First-principles data

initially adsorbate-free Cu(111) slab with H added at an areal density of 6.1 nm⁻², recoil ejection of H from the surface, kick along the outward normal to the H atom, which has 3 H-Cu bonds to the surface and is outermost, 0.66 nm² cell at 0 K
functional: r²SCAN
mean length of its H-Cu bonds to the surface (before the kick): 1.73 Å
q(H) of the kicked atom (Bader partitioning, before recoil): -0.27 e
average Bader charge on the bonded Cu neighbours prior to recoil: 0.17 e